compound & symmetry & case & functional & remark & result \\
\hline
(111)-oriented CoSi2 with a bare surface ending in the atomic planes Si, Co, Si & - & Ga atom (in a molecule with no bond to the surface; bonded to 3 C) of intact adsorbed GaEt3, adsorption density 0.91 nm⁻² & PBEsol ΔSCF on r²SCAN+rVV10 geometries & not checked against measurements; at best metastable, as a reacted form is lower; a charge-transfer final state, so the main line may lie higher & ΔBE(Ga 2p3/2) + Φ(adsorbate-free surface), relative to Ga coordinated to 3 C in gaseous GaEt3 -2.37 eV \\
protolysis reaction AlH(CH3)2(g) + CH3C(O)OH(g) → Al(CH3C(O)O)(CH3)2(g) + H2(g) & - & - & transition-state theory with Eckart tunneling on ωB97M-V//ωB97X-D3(BJ) & this method missed its lab check on rates; in ωB97M-V at 300 °C it's limited by collisions, so only an upper bound; overstated, as the saddle lies below the reactants & common logarithm of the limiting high-pressure reaction probability per collision at 100 °C 0.0; common logarithm of the limiting high-pressure reaction probability per collision at 200 °C 0.0; common logarithm of the limiting high-pressure reaction probability per collision at 300 °C 0.0; common logarithm of the limiting high-pressure reaction probability per collision at 400 °C 0.0 \\
amorphous oxide of In and Zn in the atomic ratio 1:2 & - & Zn atom (with a share of the trapped electrons; neighbours O at 1.94, 1.95 and 2.00 Å; nearest metal In at 2.61 Å; 3.31 Å from the defect) at interstitial H (charge -1; as a hydroxyl; nearest metals In at 2.5 Å, In at 2.6 Å, In at 2.8 Å, In at 2.9 Å and In at 3.3 Å) & HSE06 on r²SCAN geometries & such values missed their lab check; a learned potential made the glass; metals trap two of the electrons, and in HSE06 such forms are almost never as stable as charge +1; includes a lasting rearrangement of the glass & ⁶⁷Zn quadrupolar coupling constant C_Q 11.5 MHz; asymmetry ηQ of the quadrupole coupling tensor 0.41 \\
HfZrO4 & Pc & F on O's site, on the O site with 1 Hf + 2 Zr neighbours at a mean 2.11 Å, net spin 1 μB at charge 0 and 0 μB at charge -1 & DFT-HSE06 & a lower electronic state was found; such energies were too low in their lab check & vertical optical ionization energy, electron to the conduction band, initial charge state -1 1.58 eV \\
Nb3Al (triniobium aluminide) & Pm-3n & freestanding 0.49 nm (111) film, 7 atomic layers, Al-terminated on both sides, T = 300 K, transport along [10-1] & RPBE on rescaled r²SCAN geometries & not checked against measurements; very sensitive to the Fermi level & Sharvin conductance per unit width with EF shifted by -0.2 eV 3.65 G₀/nm; Sharvin conductance per unit width with EF shifted by -0.1 eV 4.17 G₀/nm; Sharvin conductance per unit width with EF shifted by +0.1 eV 2.18 G₀/nm; Sharvin conductance per unit width with EF shifted by +0.2 eV 2.65 G₀/nm \\
aqueous HF/H3O⁺ etching of the Si-N bond of Si(NH2)2-NH within the Si(NH2)2NH(SiH2NH) ring (cluster representing silicon nitride) & - & 3 more waters included explicitly, 1 mol dm⁻³ etchant with its components already associated, proceeds associatively & r²SCAN-D4/SMD//B3LYP-D4 & this method missed its lab check; the change with temperature is unreliable; ωB97M-V's Si-N barriers are far below those from measured etch rates & log10 of the reaction rate per bond in 1/s from the Eyring equation at 80 °C with the preassociated etchant complex at 1 M 10.7 \\
insertion reaction SiH(CH3)3 + SiCl2 → CH3SiH(CH3)SiCl2CH3 in the gas phase & - & - & ωB97M-V//ωB97X-D3(BJ) & - & Eckart tunnelling correction κ for the highest-energy TS at 100 °C 1.1; Eckart tunnelling correction κ for the highest-energy TS at 200 °C 1.1; Eckart tunnelling correction κ for the highest-energy TS at 300 °C 1; Eckart tunnelling correction κ for the highest-energy TS at 400 °C 1 \\
Si (silicon) & Fd-3m & F_i at the Frank partial (vacancy type), Burgers vector 1/3⟨111⟩, line along ⟨110⟩, fault plane (111), core structure: 5/7 ring, with every atom fourfold, one defect per 15.4 Å of line & dielectric-dependent r²SCAN hybrid on r²SCAN geometries & the same calculation in r2SCAN missed its lab check & defect–dislocation interaction energy at defect charge q = +1, with attraction counted as positive 1.23 eV \\
the gas-phase dissociative electron attachment e⁻ + AsH(NEtMe)2 → As(NEtMe)2⁻ + H & - & - & ωB97M-V//ωB97X-D3(BJ) & not checked against measurements & thermodynamic threshold energy at 0 K 1.98 eV \\
Ta(110) surface carrying 9.8 adsorbed chlorine atoms per nm², with no termination before adsorption & - & reaction Cl(g) → Cl(surface), surface area of 0.92 nm² per cell & RPBE//r²SCAN+rVV10 & r2SCAN+rVV10 missed its lab check & ΔEr averaged over coverage from 0 to this value -3.81 eV \\
oxygen vacancy with 2 incorporated hydrogen atoms near the interface of amorphous La2O3 on amorphous SiO2 & - & in the amorphous La2O3, 0.5 Å away from interface 1 & DFT-r2SCAN & one site in one model; a metastable level in HSE06; includes a wider rearrangement of the stack; the same calculation in HSE06 missed its lab check & Et − Ev (+2/+1), a-La2O3 3.53 eV \\
Co(CH2CHCH2)(CO)2 + CH4 → CoH(CH2CHCH2)(CH3)(CO)2 (gas phase, oxidative addition) & - & - & r²SCAN-D4//ωB97X-D3(BJ) & the same calculation in ωB97M-V missed its lab check on transition metals' reaction enthalpies; a species has a lower, rearranged form; the path may end in a higher isomer of the product & enthalpy change of the reaction at 298 K 97.5 kJ mol⁻¹ \\
single W atom adsorbed on the Pt(111) surface at 1/4 ML I coverage & - & - & transition-state theory on PBEsol & not checked against measurements; it has partly or wholly broken a bond of the surface; the added element's arrangement is assumed; the prefactor is assumed, and may be tenfold off & hopping rate per path in the easiest direction at 25 °C 1.8e+07 s⁻¹; hopping rate per path in the easiest direction at 100 °C 3e+08 s⁻¹; hopping rate per path in the easiest direction at 250 °C 7.7e+09 s⁻¹; hopping rate per path in the easiest direction at 400 °C 5e+10 s⁻¹ \\
amorphous mixed oxide of indium, gallium and zinc in the atomic proportions 10:1:1 & - & O atom (bonded to 4 In at 2.08 to 2.22 Å), pristine structure from quench run 5 & LAK on r²SCAN geometries & such values missed their lab check; a learned potential made the glass & ¹⁷O quadrupole coupling constant (C_Q) -1.60 MHz \\
wurtzite GaN & P63mc & B on Ga's site next to interstitial Ga, in its lowest form at each charge & DFT-HSE06 & not checked against measurements & (+/0) CTL above the VBM 3.04 eV; pressure coefficient of the (+1/0) transition level relative to the valence band maximum 10 meV/GPa; d(EC − ET)/dp, +1/0 level 28 meV/GPa \\
monoclinic zirconia & - & (Ca_Zr–Cl_O) defect complex, charge -2, spin 1/2, on the O site with 3 Zr at a mean 2.09 Å, about C1 symmetry, nucleus: Zr with 7 O at 2.06 to 2.29 Å, 5.56 Å from the atom with the most spin & PBEsol on HSE06 geometries & not checked against measurements & CQ(⁹¹Zr) -25.1 MHz \\
antiparallel (AP) GaSe-type InTe bilayer, stacked AbbA CbbC from bottom to top & - & site letters run upward through the stack, cations lowercase and anions uppercase & r²SCAN+rVV10 & not checked against measurements & total energy relative to AbbA BaaB stacking -0.56 meV per unit cell \\
aqueous In(OH)2(H2O)-PH2 + HF reaction (In–P cleavage, InP cluster model) & - & microsolvated by 6 extra waters, 1 mol/L etchant, metal binds the entering ligand first & ωB97M-V/C-PCM//B3LYP-D4 & this method missed its lab check; no saddle was found, so a constrained structure stands in for it; includes the metal's uptake of water; the metal may hold too few waters & TS3 free energy vs. free reactants (In-P bond rupture, 25 °C) -23.1 kJ mol⁻¹ \\
the reaction SiI2OH* → SiI2* + OH* on Si-terminated Mo5Si3(110) & - & - & harmonic transition-state theory on r²SCAN+rVV10//rev-vdW-DF2 & the same calculation in rev-vdW-DF2 missed its lab check on barriers & log10 kf(200 °C) in s⁻¹ 6.8; log10 kf(300 °C) in s⁻¹ 7.9; log10 kf(400 °C) in s⁻¹ 8.7; lg(k_rev/s⁻¹) at 300 °C, site-normalised, unit coverages 7.0 \\
reaction Rh(acac)(cod)* → Rh(acac)* + cod* on Rh(211) precovered with 4.5 Si per nm² & - & 1.78 nm² cell, acac: acetylacetonate, cod: 1,5-cyclooctadiene & RPBE//rev-vdW-DF2 & DFT didn't follow the whole path & ETS − EIS, with the adsorbed reactant as initial state 1.36 eV; saddle-point energy with respect to the gaseous reactant 1.16 eV \\
a shorted capacitor of polar (Pca21) Hf0.5Zr0.5O2 (111) between Ir(111) electrodes & - & 6 cation planes thick, ordered alloy, fcc Ir strained to fit the film, abrupt single-domain model, polarization counted from cubic fluorite, with 1 O removed for each outermost cation at its top interface, polarized toward the top interface & LDA on r²SCAN+rVV10 geometries & not checked against measurements; includes any change in the interface's reconstruction & ΔE vs. stoichiometric interface (ref. O2, 0 K, no correction) 3.97 eV per O removed \\
Si(SiH3)(OH)2-H + H2O2 + NH3 reaction in water oxidizing the Si-H bond (silicon cluster model) & - & microsolvated by 3 additional waters, 1 M etchant with its components preassociated, oxidation via a stepwise route & r²SCAN-D4/SMD//B3LYP-D4 & this method missed its lab check & Gibbs energy of activation at 25 °C taken as the largest increase from the reactants or any preceding minimum 41.6 kJ mol⁻¹; log10 of the reaction rate per bond in 1/s from the Eyring equation at 25 °C with the preassociated etchant complex at 1 M 5.5 \\
gaseous Re(OOH)Cl4 & - & - & r²SCAN-D4//ωB97X-D3(BJ) & the singlet is spin-contaminated, so the true gap may be twice this; strong spin-orbit coupling is left out & singlet–triplet gap (ES − ET) 32.5 kJ mol⁻¹ \\
aqueous H2O attack, assisted by H3PO4, on the Si-O bond of the Si(C2H5)(CH3)2-OSiH3 cluster (silylated oxide or low-k film model) & - & 1 M etchant, +3 explicit H2O, direct reaction, no adduct formed & ωB97M-V/C-PCM//B3LYP-D4 & this method missed its lab check; the change with temperature is unreliable & log10 of the pseudo-first-order Eyring rate constant per bond in s⁻¹ at 80 °C and 1 mol/L etchant -5.2; log10 of the pseudo-first-order Eyring rate constant per bond in s⁻¹ at 160 °C and 1 mol/L etchant -3.7 \\
reaction Ti(CH3)2Cp2* + H* → Ti(CH3)2(Cp)* + CpH* on Si-terminated C54-TiSi2(111) precovered with 13.2 H per nm² & - & in-plane cell area 1.82 nm² & r²SCAN+rVV10//rev-vdW-DF2 & the same calculation in rev-vdW-DF2 missed its lab check on clean surfaces' barriers; the layer has a lower arrangement that the search missed; the surface itself rearranges; the layer rearranges into a lower form than its reference; the search may have missed a lower arrangement of the layer; may include a further rebuilding of the surface; only an estimate, as no saddle converged; the clean surface's cell may differ in width; the clean surface's value is doubtful & TS energy shift, covered minus clean surface, gas-referenced -0.31 eV \\
gas-phase reaction SiH3N(CH3)2 + HBr → SiH2BrN(CH3)2 + H2 & - & - & CCSD(T)//ωB97X-D3(BJ) & - & enthalpy change of the reaction at 298 K -98.0 kJ mol⁻¹ \\
gaseous SiH2ClBr & - & name: bromochlorosilane & binary-encounter-Bethe (BEB) theory on G0W0 levels//ωB97X-D3(BJ) & not checked against measurements & total electron-impact ionization cross section at 12 eV 0.187 Å²; total electron-impact ionization cross section at 15 eV 1.70 Å²; total electron-impact ionization cross section at 20 eV 4.67 Å²; total electron-impact ionization cross section at 30 eV 8.48 Å²; total electron-impact ionization cross section at 50 eV 11.1 Å²; total electron-impact ionization cross section at 70 eV 11.3 Å² \\
amorphous Si3N4 with 4.3 NH2 and 4.3 NH per nm² & - & etch step (*N)2(*NH)Si(NH2) + HF(g) + HF(g) → (*N)2SiF(NH2)···*NH2 + HF(g) (HF adding across the Si-N back bond (to *NH), with a second HF as the proton's relay), at the Si that starts bonded to N at 1.71, N at 1.71, N at 1.81 and N at 1.85 Å, 1.16 nm² cell & RPBE//r²SCAN+rVV10 & not checked against measurements; a proton is already shared or passed in the adsorbed state; one patch of a glass that a learned potential made; one site of one small amorphous model; the surface is metastable, as it has a lower form & energy of co-adsorption of both molecules prior to reaction (exothermic negative) -1.16 eV \\
reaction Cu(P(CH3)3)(acac)* → Cu(CH3C(O)CHC(CH2)O)(P(CH3)3)* + H* on Al-terminated θ-CuAl2(001) precovered with 5.5 CH3 per nm² & - & 1.83 nm² cell, acac: acetylacetonate & harmonic transition-state theory on RPBE//rev-vdW-DF2 & the surface itself rearranges; the layer rearranges into a higher form than its reference, and a lower one may exist; it may split as it lands; may be too fast, as any rise to the separated fragments isn't counted; the reactant is unbound in this method, so this means little & log10 kf(200 °C) in s⁻¹ -1.4; log10 kf(300 °C) in s⁻¹ 1.2; log10 kf(400 °C) in s⁻¹ 3.0 \\
fluorite ceria & - & B_Ce defect & DFT-r2SCAN & - & nearest-neighbour distance dNN of B (neighbour: O), charge +1 1.36 angstrom; B dopant offset from the lattice site at q = +1 1.25 angstrom \\
gas-phase reaction HfF4 + CH3CH2OH → Hf(CH3CH2O)F3 + HF & - & - & collision-limit rate theory on ωB97M-V//ωB97X-D3(BJ) & this method missed its lab check on rates; no saddle was found, and the real rate may be far lower & log₁₀ of an upper limit to the reaction efficiency per collision at 100 °C in the high-pressure limit -3.8; log₁₀ of an upper limit to the reaction efficiency per collision at 200 °C in the high-pressure limit -3.0; log₁₀ of an upper limit to the reaction efficiency per collision at 300 °C in the high-pressure limit -2.6; log₁₀ of an upper limit to the reaction efficiency per collision at 400 °C in the high-pressure limit -2.2 \\
clean (110) surface of InP & - & N atom (in C6H18N3Sn; bonded to 2 C and Sn, and to In of the surface; one of 2 alike) of reacted Sn(NMe2)4 (split into C6H18N3Sn (on In) and C2H6N (on P)), adsorption density 0.68 nm⁻² & PBEsol ΔSCF on r²SCAN+rVV10 geometries & its lab check passed, but had no case like this; other products may be lower & N 1s BE (vs. E_vac of the adsorbate-free surface, one-point calibration to experiment) 403.12 eV \\